When the reaction SiH3* → SiH2* + H* (decomposition of an adsorbed fragment; the group's H moves to a surface As atom that is three or more bonds from its site, and its Si atom bonds to a surface Ga atom that is two bonds from its site) at a threefold atom at the trench's edge and the dimer atom that it bears (Ga-SiH3 and As-H) on otherwise clean GaAs(001)-β2(2×4) surface (in-plane supercell area 2.55 nm²) is calculated with transition-state theory on RPBE//r²SCAN+rVV10 (remark: r2SCAN+rVV10 missed its lab check on barriers), the common logarithm of the reaction rate constant over the barrier (s⁻¹) at T = 400 °C is 0.0, the common logarithm of the reaction rate constant over the barrier (s⁻¹) at T = 550 °C is 2.2 and the common logarithm of the reaction rate constant over the barrier (s⁻¹) at T = 700 °C is 3.8.
We ran ωB97M-V/C-PCM//B3LYP-D4 with no outer waters and a literature proton hydration energy on the dissociation equilibrium [Au(C₂H₅NO₂)(OH)(H₂O)₂]²⁺ ⇄ H⁺ + [Au(C₂H₄NO₂)(OH)(H₂O)]⁺ + H₂O in aqueous medium (ligand, in any protonation state: glycinate) (remark: the same calculation in ωB97M-V/SMD missed its lab check) and found that its −log Ka at 25 °C is -17.2.
When an As_N center in aluminum nitride (total magnetic moment 1 μB for q = +1 and 0 μB for q = 0) is calculated with r²SCAN (remark: such values missed their lab check), the lattice relaxation energy in charge state +1, starting from the relaxed structure of charge state 0 is 0.63 eV, the Huang–Rhys factor in charge state +1, starting from the geometry of charge state 0 is 12, the effective vibrational quantum ħΩ at charge +1 along the generalized coordinate Q between charge states +1 and 0 is 40 meV, the lattice relaxation energy in charge state 0, starting from the relaxed structure of charge state +1 is 0.78 eV, the Huang–Rhys factor in charge state 0, starting from the geometry of charge state +1 is 13 and the effective vibrational quantum ħΩ at charge 0 along the generalized coordinate Q between charge states +1 and 0 is 50 meV.
We ran harmonic transition-state theory on RPBE//rev-vdW-DF2 on dissociation of adsorbed SiH₃OC(CH₃)(CHC(CH₃)(O)) into adsorbed SiH₂OC(CH₃)(CHC(CH₃)(O)) and an adsorbed H atom on the (100) surface of Ir (remark: a lower, chelated state may have been missed; it probably has a faster way to split; the saddle is mainly another motion than the bond's breaking) and found that its log10(kf/s⁻¹) at 200 °C is 11.0, its log10(kf/s⁻¹) at 300 °C is 11.2 and its log10(kf/s⁻¹) at 400 °C is 11.4.
We ran HSE06 on a Ni_Ge center in rutile germanium dioxide (P4₂/mnm) (remark: less sure for a partly filled d or f shell; the host's gap may be too narrow; this method missed its lab check) and found that its trap level Et − Ev (0/-1) is 1.19 eV, its trap depth Ec − Et (0/-1) is 2.59 eV, its trap level Et − Ev (-1/-2) is 2.19 eV and its trap depth Ec − Et (-1/-2) is 1.59 eV.
We ran HSE06 on r²SCAN geometries on an O atom (bonded to 2 Ga and 1 Zn; 3.68 Å from the defect) at interstitial H (charge -1; as a hydroxyl; nearest metals Ga at 2.5 Å, Zn at 2.6 Å, Zn at 2.8 Å, Zn at 2.8 Å and Ga at 3.1 Å) in gallium zinc oxide (amorphous, 1 Ga per 1 Zn) (remark: such values missed their lab check; a learned potential made the glass; metals trap two of the electrons; includes a lasting rearrangement of the glass) and found that its oxygen-17 quadrupolar coupling C_Q is 5.22 MHz.
When a bilayer of H-MoSeTe (Se-Mo-Te from the bottom) in AbA BcB stacking (stacking listed bottom to top, anions in uppercase) is calculated with rev-vdW-DF2 (remark: not checked against measurements), the valence-band maximum (VBM) vs. vacuum above the slab is -4.489 eV and the conduction band minimum relative to the top vacuum level is -3.656 eV.
We ran r²SCAN on a Se_O center in monoclinic gallium oxide (O sublattice position coordinated by 3 Ga atoms, mean separation 1.91 Å, total spin magnetization 0 μB (charge state +2), 1 μB (charge state +1)) (remark: a lower electronic state was found; one charge is never the lowest (negative U); one vibration describes it poorly; from an extrapolated curve; such values missed their lab check) and found that its Huang–Rhys factor in charge state +1, starting from the geometry of charge state +2 is 63.
When CH₃CHOH on the (0001) face of ruthenium precovered by 1,3-cyclohexadiene at 1.9 per nm² (1.59 nm² cell, chd: 1,3-cyclohexadiene) is calculated with r²SCAN+rVV10//rev-vdW-DF2 (remark: the same calculation in rev-vdW-DF2 missed its lab check on clean surfaces; the clean surface's cell may differ in width), the change in adsorption energy relative to the clean surface (positive = weaker binding) is 0.32 eV.
We ran LAK on r²SCAN geometries on a Ga atom (bonded to 4 O; 2.76 Å from the defect) at an O vacancy holding one H (charge +1; as H on metal; the missing O was bonded to 3 Ga; nearest metals Ga at 1.8 Å, Ga at 1.9 Å, Ga at 2.8 Å, Ga at 3.5 Å and Ga at 3.7 Å) in gallium zinc oxide (amorphous, 2 Ga per 1 Zn) (remark: such values missed their lab check; a learned potential made the glass; includes a lasting rearrangement of the glass) and found that its ⁷¹Ga NMR quadrupolar coupling parameter C_Q is 14.5 MHz.
When SiCl2 adsorbed on Si-terminated HfSi(210) (axes b < c < a) is calculated with RPBE//rev-vdW-DF2 (remark: the same calculation in rev-vdW-DF2 missed its lab check), the ΔE_ads (negative for stable adsorption) is -1.68 eV and the ΔE_form with HCl, SiH₄ and H₂ gases as the energy reference is -1.77 eV.
We ran PBEsol on r²SCAN+rVV10 geometries on a polar o-phase (Pca21) Hf₀.₅Zr₀.₅O₂ (110) film with 4 layers of metal ions and vacuum on both sides (clean slab, c as the polar axis, Hf layers alternating with Zr layers) (remark: not checked against measurements; it may have no barrier to the lower form; only metastable) and found that its surface formation energy (mean of both faces) is 1.5 J m⁻², its energy with respect to the bulk monoclinic (P21/c) phase is 925.2 meV per cation and its abs. face-to-face vacuum-level offset is 0.00 eV.
We ran rev-vdW-DF2//r²SCAN+rVV10 on the reaction PH2C(CH3)3(g) → PHC(CH3)3* + H* (dissociative adsorption) at the two atoms of one dimer (bare As and bare As) on clean c(4×4)β surface of AlAs(001) (site on the central dimer of its block, 1.28 nm² cell) (remark: r2SCAN+rVV10 missed its lab check on barriers) and found that its E_act (adsorbed reactants → TS) is 1.77 eV, its transition-state energy relative to the separated reactants is 1.36 eV and its overall energy barrier (largest rise from any state to a subsequent one) is 1.77 eV.
When the aqueous cleavage of the Al-N bond of Al(OH)2(H2O)-NHAl(OH)2(H2O) (a cluster model of AlN) by HF2⁻ (3 further explicit waters, etchant at 1 mol/L, a path on which the metal first binds the new group) is calculated with DLPNO-CCSD(T)/CBS//B3LYP-D4 plus ωB97M-V/SMD solvation (remark: this method missed its lab check; includes the metal's uptake of water; the metal may hold too few waters; forms with a further bridge, which can be much lower, were left out), the activation free energy from the separated reactants to the first transition state (Al–F bond formation) at 25 °C is 26.0 kJ/mol and the ΔG‡(TS2) with respect to the separated reactants for Al–F bond formation at 25 °C is -17.8 kJ/mol.
When Mn on Ga's site next to S on N's site in wurtzite GaN (P63mc) (charge 0, Cs symmetry, local vibrational mode: the highest of 3, in a phonon gap) is calculated with r²SCAN (remark: its lab check passed, but had no case like this), the vibrational isotope shift Δν in the harmonic approximation with the defect's S changed from ³²S to ³⁴S is -9.2 1/cm.
When dinickel silicide (Pnma) (Co₂Si prototype, b < a < c setting, [001] tensile loading, other stresses relaxed to zero) is calculated with r²SCAN, the [100] lateral strain at a longitudinal tensile strain of 15% is -4.0 %, the [100] lateral strain at a longitudinal tensile strain of 17.5% is -4.1 %, the [100] lateral strain at a longitudinal tensile strain of 18.3% is -4.2 %, the [100] lateral strain at a longitudinal tensile strain of 18.8% is -4.0 % and the [100] lateral strain at a longitudinal tensile strain of 19.1% is -3.8 %.